Computed values

Within r²SCAN, RhPt3 (Cmmm, #65) is found to have a formation energy of 0.0 eV atom⁻¹.
YTi2Ir3 (P4/mmm) was studied in r²SCAN, where its formation energy equals -0.9 eV atom⁻¹.
Within r²SCAN, Ca5Au6Zn (Immm, #71) is found to have a formation energy of -0.7 eV atom⁻¹.
BiAuTe2 (R-3m, #166) was studied in r²SCAN+rVV10, where its formation energy equals 0.0 eV atom⁻¹.
Th4PSe4 (C2/m, #12) was studied in r²SCAN+rVV10, where its formation energy equals -1.9 eV atom⁻¹.
CuTaTe2 (P2_1/m, #11) was studied in r²SCAN, where its formation energy equals -0.3 eV atom⁻¹.
SrSn2S4 (Pnma, #62) was studied in r²SCAN+rVV10, where its formation energy equals -1.0 eV atom⁻¹.
Ca2SnBi4 (I4/mmm) was studied in r²SCAN+rVV10, where its formation energy equals -0.5 eV atom⁻¹.
Within r²SCAN, NaLiSiAs2 (C2/m, #12) is found to have a formation energy of -0.5 eV atom⁻¹.
C4H5N3O5 (P-1, #2) was studied in r²SCAN+rVV10, where its formation energy equals -0.5 eV atom⁻¹.
La2Al2Si (Cmcm) was studied in r²SCAN, where its formation energy equals -0.7 eV atom⁻¹.
Pt3Au2In8 (Cmmm, #65) was studied in r²SCAN, where its formation energy equals -0.4 eV atom⁻¹.
La3IrSe2 (Fddd, #70) was studied in r²SCAN+rVV10, where its formation energy equals -1.8 eV atom⁻¹.
Within r²SCAN, Fe2AsS3 (Pm, #6) is found to have a formation energy of -0.4 eV atom⁻¹.
Fr8Au5S (I-4, #82) was studied in r²SCAN, where its formation energy equals -0.5 eV atom⁻¹.
Sr2Zn4GaSn3 (P-4m2, #115) was studied in r²SCAN, where its formation energy equals -0.4 eV atom⁻¹.